Computed values

According to DFT (PBEsol), Ta8CoNi3Al12 (#166) has a cell volume per atom of 14.5 Å³/atom.

At the HISS level, Y5SiTe5 (C2/m) shows a density of states within about 0.4 eV of the Fermi energy of 0.211 states/eV per atom.

According to HSE06 hybrid DFT, the (100) surface of ordered Cs0.5Rb0.5SbS2 (#5) (film thickness 15.8 Å) has an electron affinity (EA) of 2.12 eV.

At the HSE06 hybrid DFT level, the (001) surface of LaAuZn2 (#63) (film thickness 13.5 Å) shows a density of states within about 0.2 eV of the Fermi energy of 0.547 states/eV per atom.

According to HSEsol, Fe_Pt in Hf2PtGe2 (#12) (x_Fe = 25%) has a density of states within about 0.4 eV of the Fermi energy of 0.318 states/eV per atom.

According to DFT (PBEsol), Rh4Ni3Sn (#139) has a density of states within about 0.4 eV of the Fermi energy of 1.430 states/eV per atom, a degree of spin polarisation around EF of -4.72 % and a maximum atom-resolved spin moment of 0.429 Bohr magnetons.

At the r2SCAN meta-GGA level, Mo2Mn3Co (#166) shows a cell volume per atom of 12.0 Å³/atom.

According to PBEsol+D3(BJ), the (11-20) surface of ordered Cs0.5K0.5CdSb (#164) (film thickness 9.6 Å) (remark: doubtful: it includes the strain energy of another functional's geometry) has a surface energy per unit area of 0.56 J/m^2.